Calculated properties

Within PBEsol+D3(BJ)-ATM+SOC, CsAgPo in P4/nmm is found to have a ΔHf of -0.41 eV atom⁻¹.

Sb3Se2 in R-3m was studied in BEEF-vdW, where its ΔHf equals -0.12 eV atom⁻¹.

Within r2SCAN meta-GGA, ordered Nb2In0.5Ga0.5 in C2/m is found to have a ΔHf of -0.12 eV atom⁻¹.

Within r2SCAN+SOC, ReB3 in R-3m is found to have a ΔHf of -0.10 eV atom⁻¹.

Within PET-OMat-S (machine-learned potential), Ta2TiMo9 in Immm is found to have a ΔHf of -0.13 eV atom⁻¹.

Within rev-vdW-DF2, ordered LiTa1.5Nb1.5O8 in C2 (remark: doubtful: it includes the strain energy of another functional's geometry) is found to have a ΔHf of -2.84 eV atom⁻¹.

Within optB88-vdW, LaThN2I in P21/m (remark: doubtful: it includes the strain energy of another functional's geometry) is found to have a ΔHf of -1.93 eV atom⁻¹.

Cd6HfO8 in Fm-3m was studied in WC (remark: doubtful: it includes the strain energy of another functional's geometry), where its ΔHf equals -1.71 eV atom⁻¹.

Within N12, ordered BaSe0.25Te0.75 in Cmmm (remark: doubtful: it includes the strain energy of another functional's geometry) is found to have a ΔHf of -1.69 eV atom⁻¹.

Within r2SCAN+D3(BJ), MgBi2Te4 in R-3m is found to have a ΔHf of -0.48 eV atom⁻¹.

Cs3TeH in Pm-3m was studied in rSCAN (remark: doubtful: it includes the strain energy of another functional's geometry), where its ΔHf equals -0.81 eV atom⁻¹.

Within DFT (PBEsol), Ag2AlBSe4 in I-4 is found to have a ΔHf of -0.31 eV atom⁻¹.

YLuCo2C2 in Fmmm was studied in MACE-MPA-0 (machine-learned potential), where its ΔHf equals -0.37 eV atom⁻¹.

KAlSe2 in R-3m was studied in r2SCAN meta-GGA, where its ΔHf equals -1.19 eV atom⁻¹.

cubic rubidium hexabromostannate was studied in PET-OMat-S (machine-learned potential), where its ΔHf equals -1.36 eV atom⁻¹.

SrCa2Al in P4mm was studied in PET-OMAD-S (machine-learned potential), where its ΔHf equals -0.07 eV atom⁻¹.